Computed values

Technetium at the aluminum position (TcAl) in wurtzite aluminum nitride (charge -2, spin 2, about Cs symmetry, nucleus: Al with 4 N at 1.82 to 1.91 Å, 3.33 Å from the atom with the most spin, mean of 2 alike) was studied in DFT-HSE06 (remark: the isotropic part lacks core polarization), where its isotropic ²⁷Al hyperfine coupling a equals 3.64 MHz and its axial ²⁷Al hyperfine coupling b (A∥ = a + 2b) equals 0.43 MHz.